crystal & space group & expt. & functional & remark & magnetic moment per atom [μ_B/atom] \\
\hline
C2 Pa1 Th1 & I4_1/amd & - & DFT (r2SCAN) & - & 0.00 \\
Ga8 Nb1 Re1 & Pm-3m & - & DFT (r2SCAN) & - & 0.00 \\
Ba3SrCa2W2O12 & P1 & - & DFT (r2SCAN) & - & 0.00 \\
LuGaO3 & R-3 & - & DFT (r2SCAN) & - & 0.00 \\
sodium nickel trifluoride & Pm-3m & NaNiF3 (phase not stated): saturation moment per atom 0.0118 μB (in a saturating field, 77 K, weak ferromagnetic moment of canted antiferromagnet) & r2SCAN+U & - & 0.00 \\
As2 Ni1 Zr2 & P6_3/mmc & - & DFT (PBE) & - & 0.00 \\
Bi3 Cl2 O4 Rb1 & Amm2 & - & DFT (r2SCAN) & - & 0.00 \\
Co1 Cs1 F7 Fe1 & P4/n & - & r2SCAN+rVV10 & - & 0.00 \\
tridymite-type aluminum orthophosphate & P6_3mc & - & DFT (r2SCAN) & - & 0.00 \\
Bi3 Mn1 O1 Sr5 & P4/nmm & - & DFT (r2SCAN) & - & 0.00 \\
mercury(I) tungstate & C2/c & - & r2SCAN+U & - & 0.00 \\
Hg1 Li3 Mg2 & P3m1 & - & DFT (r2SCAN) & - & 0.00 \\
Ca2 Ge1 O6 Ti1 & R-3 & - & hybrid DFT (HSE06) & - & 0.00 \\
Ba8 O23 Ta3 V3 & R3m & - & DFT (r2SCAN) & - & 0.00 \\
Au1 Cl2 Cs1 & P4/mmm & - & r2SCAN+rVV10 & - & 0.00 \\
Mg1 Mn1 Se2 & I-42d & - & r2SCAN+rVV10 & - & 0.00 \\
lithium metaborate & I-42d & - & r2SCANh & - & 0.00 \\
K2BeTe2 & Ibam & - & DFT (r2SCAN) & - & 0.00 \\
YNi4Mn3O12 & Im-3 & - & DFT (r2SCAN) & the magnetic order is undecided & 0.40 \\
Co4 Gd1 Si3 Zn1 & I4mm & - & DFT (r2SCAN) & - & 0.00 \\
Lu2IrIn & Fm-3m & - & DFT (r2SCAN) & - & 0.00 \\
Cs1 Cu1 F5 & Cmc2_1 & - & DFT (r2SCAN) & - & 0.14 \\
Li3TlO2 & P21/m & - & r2SCANh & - & 0.00 \\
matlockite-type samarium oxide chloride & - & - & DFT (PBE) & 4f moments left out & 0.00 \\
Ti2NiP2 & P21/m & - & DFT (r2SCAN) & - & 0.00 \\
Fe3TiO6 & P-1 & - & r2SCAN+U & - & 0.40 \\
CoP3 & Im-3 & - & DFT (PBE) & - & 0.00 \\
Cr1 Li1 O8 V6 & P2/m & - & r2SCAN+U & - & 0.19 \\
Pt2NiGa & I4/mmm & - & DFT (r2SCAN) & - & 0.00 \\
Fe2 Ni1 P1 & I-4 & - & DFT (r2SCAN) & - & 1.20 \\
SrIrTcO6 & P-31c & - & DFT (r2SCAN) & - & 0.00 \\
LiTl2FeCl6 & P4/mbm & - & r2SCAN+U+rVV10 & - & 0.00 \\